DFT results

Formula & Symmetry & Functional & Remark & Bulk over shear modulus & Longitudinal sound speed [km/s] & Transverse sound speed [km/s] & Mean sound speed [km/s] & Debye temperature [K] & Minimum lattice thermal conductivity [W/(m K)] \\
\hline
SrIn2O4 & Pnma & r²SCAN & - & 2.05 & 5.96 & 3.24 & 3.62 & 455 & 1.2 \\
Ba$_4$AlGe$_3$ & Pmm2 & r²SCAN & metallic, and in good metals electrons carry most of the heat & 1.56 & 3.42 & 2.01 & 2.23 & 204 & 0.39 \\
NiCu$_4$Au$_3$ & I4/mmm & r²SCAN & metallic, and in good metals electrons carry most of the heat & 3.34 & 4.11 & 1.90 & 2.14 & 267 & 0.77 \\
CoC$_2$N$_4$H$_2$ & Pnnm & r²SCAN & - & 2.24 & 4.70 & 2.49 & 2.78 & 381 & 1.1 \\
Sr2ZnGeSi2 & #194 & r²SCAN & metallic, and in good metals electrons carry most of the heat & 1.77 & 4.71 & 2.67 & 2.97 & 307 & 0.68 \\
SrAlF$_5$ & P2$_1$/c & r²SCAN & - & 2.02 & 5.50 & 3.01 & 3.35 & 429 & 1.2 \\
MgVB$_4$ & P6/mmm & r²SCAN & metallic, and in good metals electrons carry most of the heat & 1.09 & 10.7 & 6.89 & 7.56 & 1094 & 3.2 \\
Ti$_5$C$_4$O & Immm & r²SCAN & metallic, and in good metals electrons carry most of the heat & 1.33 & 10.1 & 6.19 & 6.83 & 942 & 2.7 \\